Simulation summary

Within HSE06-D3(BJ)//r2SCAN+rVV10, the reaction O-H* + ZrCl4 → O-ZrCl3* + HCl (first ligand exchange) on hydroxylated α-Al₂O₃(0001) surface with 5.1 nm⁻² terminal and 5.1 nm⁻² bridging OH (calculated in a cell of 1.37 square nanometers) (remark: not checked against measurements; includes a rearrangement of the surface; other bonds change too) is found to have an adsorption energy prior to reaction (negative values indicate binding) of -1.97 eV.

Within r2SCAN on HSE06 geometries, Ga on Zr's site next to Ti on Zr's site in monoclinic ZrO2 [P21/c] (charge 0, spin 1/2, about C1 symmetry, nucleus: Zr with 7 O at 2.05 to 2.23 Å, 2.15 Å from the atom with the most spin) (remark: not checked against measurements; a lower, rearranged state exists) is found to have a ⁹¹Zr quadrupole coupling constant CQ of -30.5 MHz.

Within r2SCAN+rVV10, monoclinic (P21/c) ZrO2 with Zn on 3.12% of the cation sites and compensating vacancies on 1.56% of the O sites (clamped to the polar phase's (111) plane at +2% biaxial strain, in its own lowest orientation, one quasi-random Zr31ZnO63 cell) (remark: not checked against measurements) is found to have an energy above the polar Pca2_1 film of -12.4 meV per formula unit.

The In_Hf defect in ferroelectric orthorhombic HfO₂ (M_tot = 1 μ_B at q = -2, M_tot = 0 μ_B at q = -3) was studied in HSE06 (remark: one charge is never the lowest (negative U); the same atoms are lower as another defect; from an extrapolated curve; such values missed their lab check), where its relaxation energy in charge state -3, from the equilibrium geometry of charge state -2 equals 1.39 eV and its SHR in charge state -3, from the geometry of charge state -2 equals 53.

Within LAK on r2SCAN geometries, a Zn atom (bonded to 6 O; to 5 O without the defect; 2.46 Å from the defect) at interstitial H (charge -1; as a hydroxyl; nearest metals Zn at 2.2 Å, Zn at 2.5 Å, Ga at 2.7 Å, Ga at 2.8 Å and Ga at 3.0 Å) in amorphous Ga-Zn oxide (Ga:Zn = 1:1) (remark: such values missed their lab check; a learned potential made the glass; metals trap two of the electrons) is found to have a zinc-67 quadrupolar coupling C_Q of 23.9 MHz.

Within r2SCAN on HSE06 geometries, the (Hf_Al–Ti_Al) defect complex in wurtzite AlN [P6₃mc, no. 186] (charge 0, spin 1, about C1 symmetry, nucleus: Al with 4 N at 1.82 to 1.90 Å, 3.23 Å from the atom with the most spin) is found to have a ²⁷Al quadrupolar coupling constant of 3.02 MHz and an integrated spin magnetization in the atom's Voronoi volume of 0.015 electrons.

Within LAK with a full core hole on r2SCAN geometries, an O atom (neighbours Ga at 1.87 Å (which has 4 O), Ga at 1.87 Å (4 O), Ga at 1.92 Å (4 O)) in amorphous multicomponent oxide with In, Ga and Zn cations in a mole ratio of 2:3:1 (undefected host, quenched structure no. 8, broadening width 1 eV, energies corrected to reproduce the experimental peak in ZnO) (remark: such values missed their lab check; a learned potential made the glass) is found to have an O K-edge onset energy (σ = 0.25 Mb) of 533.11 eV, a center of mass of the O K-edge XAS spectrum between 528 and 548 eV of 538.80 eV, a location of the 1st of 3 maxima in the O K-edge absorption cross-section of 535.7 eV, an energy of the 2nd of 3 peaks in the O K-edge XANES of 540.1 eV and an O K-edge absorption peak energy (3rd of 3 peaks) of 542.5 eV.

Within PBEsol on HSE06 geometries, the (Al_Hf–Ta_Hf) defect complex in HfZrO₄ [Pc, no. 7] (polar orthorhombic phase, Hf and Zr in alternate (001) planes, charge -1, spin 1/2, about C1 symmetry, nucleus: O with 1 Al at 2.05 Å, 2 Zr at 2.15 to 2.31 Å and 1 Ta at 2.26 Å, 2.26 Å from the atom with the most spin) is found to have a ¹⁷O isotropic hyperfine coupling constant of 0.79 MHz, a ¹⁷O dipolar hyperfine coupling T (A∥ = a_iso + 2T) of -3.80 MHz, a ¹⁷O CQ of -1.19 MHz and an integrated spin magnetization in the atom's Voronoi volume of 0.038 electrons.

Within PBEsol on HSE06 geometries, Al on C's site next to B on C's site in C [Fd-3m] (charge +1, spin 1/2, about Cs symmetry, nucleus: C with 4 C at 1.53 to 1.55 Å, 2.37 Å from the atom with the most spin) (remark: probably depends on the cell's size) is found to have an A_iso(¹³C) of 6.87 MHz, a b(¹³C) (where A∥ = a + 2b) of 3.58 MHz and an integrated spin magnetization in the atom's Voronoi volume of 0.025 electrons.

Within r2SCAN+rVV10, the band of the Si-H stretch of SiH2 bonded to C and Ge (2 modes per cell) at the reacting site after the step SiH3CH3(g) → SiH2CH3* + H* (at the two atoms of one dimer (bare Si and bare Ge)) on adsorbate-free Si(001)-(2x1) (cell covering 2.4 square nanometres) (remark: not checked against measurements; the product may have lower forms) is found to have an infrared intensity per cell for polarization perpendicular to the surface of 25 km/mol.

An O atom (in OH; bonded to H, and to 3 La of the surface; donating an H bond to O) of reacted H2O2 (split into 2 × OH (on La)) on bare hexagonal La2O3(0001) (coverage 0.83 per nm²) was studied in PBEsol ΔSCF on r2SCAN+rVV10 geometries (remark: its lab check passed, but had no case like this; other products may be lower; a little less sure, as it converged slowly), where its EB(O 1s) (adsorbate-free surface E_vac = 0, calibrated to one experimental line) equals 535.22 eV.

the gas-phase reaction Ga(SiH3)3 → Ga(SiH3)2 + SiH3 was studied in a collision-limit estimate on PBE0-D3(BJ) (remark: not checked against measurements), where its log10 k∞ (s⁻¹), upper bound, 200 °C equals -11.0, its log10 k∞ (s⁻¹), upper bound, 300 °C equals -5.9 and its log10 k∞ (s⁻¹), upper bound, 400 °C equals -2.2.